HfSiO4 (No. 141), neutral silicon-site vacancy (V_{Si}), 36-site supercell, all Δμ = 0 relative to the elemental phases by r2SCAN → defect formation energy 16.0 eV
zinc-blende AlAs (No. 216), neutral arsenic-site vacancy (V_{As}), 32-atom cell, As-rich growth conditions by SevenNet-0 (machine-learned potential) → defect formation energy 3.3 eV
ordered Ge0.375Si0.625 (No. 38), neutral silicon self-interstitial (Si_{i}), +4.5% biaxial (001) strain, 32-atom supercell, Ge-rich conditions by PET-OMat-S (machine-learned potential) → defect formation energy 3.0 eV
ScAl2N3 (No. 186), neutral scandium self-interstitial (Sc_{i}), 48-site supercell, all Δμ = 0 relative to the elemental phases by r2SCAN+rVV10 (remark: doubtful: it includes the strain energy of another functional's geometry) → defect formation energy 5.9 eV